Computed values

r2SCAN predicts that YSi (Cmcm) has a N_4d(E_F) of Y in states/(eV·Y atom) of 0.81 and a N_3p(E_F) of Si in states/(eV·Si atom) of 0.21.
r2SCAN gives Ag3Cu3Zn2 (Pm) a N_3d(E_F) of Cu in states/(eV·Cu atom) of 0.078, a N_4d(E_F) of Ag in states/(eV·Ag atom) of 0.041 and a N_3d(E_F) of Zn in states/(eV·Zn atom) of 0.005.
r2SCAN predicts that Ge2NiPd (Pmn2_1) has a N_3d(E_F) of Ni in states/(eV·Ni atom) of 0.35, a N_4d(E_F) of Pd in states/(eV·Pd atom) of 0.15, a N_4s(E_F) of Ge in states/(eV·Ge atom) of 0.064 and a N_4p(E_F) of Ge in states/(eV·Ge atom) of 0.21.
r2SCAN gives Al4La3Si2 (C2/m) a N_5d(E_F) of La in states/(eV·La atom) of 0.62, a N_4f(E_F) of La in states/(eV·La atom) of 0.053, a N_3p(E_F) of Al in states/(eV·Al atom) of 0.16 and a N_3p(E_F) of Si in states/(eV·Si atom) of 0.091.
r2SCAN predicts that NiSbTe (Pmn2_1) has a N_3d(E_F) of Ni in states/(eV·Ni atom) of 0.73, a N_5s(E_F) of Sb in states/(eV·Sb atom) of 0.10, a N_5p(E_F) of Sb in states/(eV·Sb atom) of 0.37, a N_5s(E_F) of Te in states/(eV·Te atom) of 0.051 and a N_5p(E_F) of Te in states/(eV·Te atom) of 0.43.
r2SCAN predicts that CrCu2Pd6 (C2/m) has a N_3d(E_F) of Cr in states/(eV·Cr atom) of 1.23, a N_4d(E_F) of Pd in states/(eV·Pd atom) of 0.93 and a N_3d(E_F) of Cu in states/(eV·Cu atom) of 0.23.
r2SCAN gives Fe2Ni6Pt (C2/m) a N_3d(E_F) of Fe in states/(eV·Fe atom) of 0.53, a N_3d(E_F) of Ni in states/(eV·Ni atom) of 0.84 and a N_5d(E_F) of Pt in states/(eV·Pt atom) of 0.59.
r2SCAN predicts that Au4SnZn (P2/m) has a N_5d(E_F) of Au in states/(eV·Au atom) of 0.067, a N_3d(E_F) of Zn in states/(eV·Zn atom) of 0.007, a N_5s(E_F) of Sn in states/(eV·Sn atom) of 0.11 and a N_5p(E_F) of Sn in states/(eV·Sn atom) of 0.38.
r2SCAN predicts that InMn2Zn (P4/mmm) has a N_3d(E_F) of Mn in states/(eV·Mn atom) of 0.45, a N_3d(E_F) of Zn in states/(eV·Zn atom) of 0.009, a N_5s(E_F) of In in states/(eV·In atom) of 0.051 and a N_5p(E_F) of In in states/(eV·In atom) of 0.32.
r2SCAN predicts that Cr2Sb3 (C2/m) has a N_3d(E_F) of Cr in states/(eV·Cr atom) of 0.35, a N_5s(E_F) of Sb in states/(eV·Sb atom) of 0.021 and a N_5p(E_F) of Sb in states/(eV·Sb atom) of 0.30.
r2SCAN gives HfPd (Cmcm) a N_5d(E_F) of Hf in states/(eV·Hf atom) of 0.76 and a N_4d(E_F) of Pd in states/(eV·Pd atom) of 0.11.
r2SCAN gives Nb5Fe6Al (Immm) a N_4d(E_F) of Nb in states/(eV·Nb atom) of 0.71, a N_3d(E_F) of Fe in states/(eV·Fe atom) of 0.59 and a N_3p(E_F) of Al in states/(eV·Al atom) of 0.32.